Simulation summary

hybrid DFT (HSE06) predicts that RbCdInI6 [P312] has a harmonic average of the effective mass of holes over crystal directions of 1.173 m_e. rev-vdW-DF2 predicts that a sheet of HgSe [Pnma] (2 layers) has a harmonic average of the effective mass of holes over crystal directions of 0.193 m_e. DFT (r2SCAN) predicts that Mg2Zn3SSe4 [Imm2] has a harmonic average of the effective mass of holes over crystal directions of 0.492 m_e. mTASK predicts that As1 Cl1 Se1 [P3m1, trigonal] has a harmonic average of the effective mass of holes over crystal directions of 1.022 m_e. PBEsol+D3 predicts that Cs1 K1 Li1 Sb1 [P2₁/m, monoclinic] has a harmonic average of the effective mass of holes over crystal directions of 1.688 m_e. mTASK predicts that Br4 Cl2 Te1 Tl2 [C2/m, monoclinic] has a harmonic average of the effective mass of holes over crystal directions of 2.269 m_e. r2SCAN+SOC gives Hg1 P2 [Cm, monoclinic] (remark: doubtful) a harmonic average of the effective mass of holes over crystal directions of 1.857 m_e. HSE06+D3(BJ) gives a nanosheet of Ga2 Se1 Te1 [C2/m, monoclinic] (1L) (remark: doubtful) a harmonic average of the effective mass of holes over crystal directions of 2.579 m_e. r2SCAN+D3(BJ) predicts that Pt3 S8 Sn1 [P-3m1, trigonal] has a harmonic average of the effective mass of holes over crystal directions of 0.933 m_e and an excess enthalpy over a mechanical mixture of P-3m1 SnS₂ and P-3m1 PtS₂ of -8.366 meV atom⁻¹. SG4 gives BeZn3SeTe3 [Cm] a harmonic average of the effective mass of holes over crystal directions of 0.294 m_e. r2SCAN+SOC gives Al3 As1 In1 Sb3 [Cm, monoclinic] a harmonic average of the effective mass of holes over crystal directions of 0.156 m_e. HSEsol gives B2 Hg1 O6 Sn1 [R-3, rhombohedral] a harmonic average of the effective mass of holes over crystal directions of 1.551 m_e.